Calculated properties

When BiP3Sb4Sr4 [I4mm, no. 107] is calculated with r²SCAN (remark: doubtful: the cell and its end members may not have kept one structure), the energy of mixing from SrSbP and SrSbBi in the P4/nmm structure is 31.45 meV/atom.